* ZnSnO<sub>3</sub> (amorphous), reaction Sn-O + H2 → Sn-H + H-O of one molecule with one Sn-O bond, representative Sn–O bond of 2.09 Å, attacked Sn 6-coordinated by O, leaving O bonded to 2 Sn and 1 Zn at 98° and 108° to the bond, reactant complex with the molecule alongside: r2SCAN+rVV10 (remark: a learned potential made the glass) Sn···O separation of the attacked centre and the leaving atom 2.10 Å, distance between the attacked Sn and the attacking H of the molecule 3.35 Å, H–H separation between the attacking and transferring atoms of the molecule 0.75 Å, r(leaving O···transferred H) 1.99 Å